Benchmark for CaAl9ZrO15(BO3) (P63/m)

Density: lab: 4.01 g/cm³ (painite, printed as specific gravity) | calculated: DFT (r2SCAN) 4.01 g/cm³